Calculations on the rhombohedral NbHfCN (112̄0) surface [R3m, No. 160] (4.7 Å thin film) with rev-vdW-DF2 (remark: doubtful) yield a DOS near EF (about ±0.2 eV) of 0.427 states/eV per atom.

Calculations on Au substituting for Ir in Cr3Ir [Pm-3n] (12.5% Au) with PBE (remark: doubtful) yield a cell length a of 4.655 Å, an average distance from the impurity site to the 12 nearest atoms of 2.655 Å and a ΔV_atom/V_atom of 0.695 %.

Experiment gives Cr (bcc, Im-3m) a mean surface energy of 2.2 J/m². Calculations on the cubic Cr (111) surface [Im3̄m, No. 229] (4.1 Å thin film) with PET-MAD-S 1.6 (machine-learned potential) yield an E_surf of 3.79 J m⁻².

With optB88-vdW, we obtain for the body-centered cubic Au (110) surface (9.2 Å thin film) a DOS near EF (about ±0.2 eV) of 0.313 states/eV per atom.